Si3GeSn2 in I-4m2, No. 119, +1% (001) biaxial strain by PET-OMat-S (machine-learned potential) => volume 26 Å³ per atom
GaAlNAs in P3m1 by HSE06 hybrid DFT => volume 17 Å³ per atom
ZnIrBa2N in P4/mmm, No. 123, ε_[110] = -1%, uniaxial by rev-vdW-DF2 => volume 26 Å³ per atom
BTe in R-3m, No. 166 by PET-MAD-S 1.6+D3(BJ) (machine-learned potential) => volume 20 Å³ per atom